Computed values

Q: What does DFT (r2SCAN) give for a neutral phosphorus-site vacancy in LaPSe (space group Pnma) (simulation box of 24 atoms)?
A: The net spin magnetization integrated over the cell is 0.994 Bohr magnetons and the maximum local spin moment is 0.128 Bohr magnetons.

Task: estimate the hybrid DFT (HSE06) result for a neutral rubidium-site vacancy (site 3 of 3) in Cu2KRb3P2 (space group Pm) (simulation box of 32 atoms) (remark: doubtful).
Answer: net spin magnetization integrated over the cell 1 Bohr magnetons

Task: estimate the mBEEF result for a neutral H interstitial in YCuS2 (space group P21/c) (32-atom cell).
Answer: net spin magnetization integrated over the cell 1 Bohr magnetons and maximum local spin moment 0.196 Bohr magnetons

Task: estimate the DFT (r2SCAN) result for a neutral manganese-site vacancy in HMnNiO3 (space group Cmc21) (simulation box of 24 atoms).
Answer: net spin magnetization integrated over the cell 3 Bohr magnetons and maximum local spin moment 2.544 Bohr magnetons

Task: estimate the r²SCAN+D4 result for a neutral copper-site vacancy in CuSeO4 (copper(II) selenate) (space group C2/c) (simulation box of 36 atoms).
Answer: net spin magnetization integrated over the cell 3 Bohr magnetons and maximum local spin moment 0.682 Bohr magnetons

Q: What does BLYP give for a substitutional cobalt impurity at the silicon site (next to 4 Si) in GeSi2 (space group Pmna) (1 out of 16) (remark: doubtful)?
A: The net spin magnetization integrated over the cell is 0.127 Bohr magnetons and the maximum local spin moment is 0.075 Bohr magnetons.

Q: What does r²SCAN+rVV10 give for a substitutional vanadium impurity at the germanium site in GeAs2Te4 (space group R-3m) (1 out of 4)?
A: The net spin magnetization integrated over the cell is 3 Bohr magnetons and the maximum local spin moment is 2.664 Bohr magnetons.

Task: estimate the HISS result for a substitutional scandium impurity at the strontium site in MgSrSi (space group Pnma) (1 out of 16) (remark: doubtful).
Answer: net spin magnetization integrated over the cell 1 Bohr magnetons

Task: estimate the TASK result for P substituting for S in Cd4MnS4Se (space group I-4) (25% P).
Answer: net spin magnetization integrated over the cell 4 Bohr magnetons and maximum local spin moment 4.088 Bohr magnetons

Q: What does vdW-DF give for a substitutional niobium impurity at the nickel site in Ni2SiO4 (nickel(II) orthosilicate) (space group Fd-3m) (1 out of 8)?
A: The net spin magnetization integrated over the cell is 12.97 Bohr magnetons and the maximum local spin moment is 1.528 Bohr magnetons.

Q: What does DFT (r2SCAN) give for a substitutional rhenium impurity at the tantalum site (3-fold site) in Ta4Ba5O15 (space group P-3m1) (1 out of 4)?
A: The net spin magnetization integrated over the cell is 2 Bohr magnetons.

Q: What does DFT (r2SCAN) give for a substitutional tellurium impurity at the vanadium site in scheelite-type yttrium orthovanadate (space group I41/a) (1 out of 4)?
A: The net spin magnetization integrated over the cell is 0.999 Bohr magnetons and the maximum local spin moment is 0.213 Bohr magnetons.

Task: estimate the DFT (r2SCAN) result for a substitutional nitrogen impurity at the oxygen site (next to 2 Te) in CaTeO4 (calcium tellurate) (space group Pbcn) (1 out of 32).
Answer: net spin magnetization integrated over the cell 1 Bohr magnetons and maximum local spin moment 0.739 Bohr magnetons

Q: What does DFT (LDA) give for Nb substituting for Ga in β-GaSe (space group P63/mmc) (1 in 16) (remark: doubtful: the moment doesn't fit the electron count, so bands are partly filled on this k-mesh)?
A: The net spin magnetization integrated over the cell is 1.894 Bohr magnetons and the maximum local spin moment is 1.089 Bohr magnetons.

Task: estimate the DFT-PBEsol result for V substituting for Cd in CdCN2 (space group R-3m) (6.25% V).
Answer: net spin magnetization integrated over the cell 3 Bohr magnetons and maximum local spin moment 2.193 Bohr magnetons

Task: estimate the DFT-PBEsol result for a substitutional gold impurity at the hafnium site in cotunnite hafnia (1 out of 8).
Answer: net spin magnetization integrated over the cell 1 Bohr magnetons and maximum local spin moment 0.282 Bohr magnetons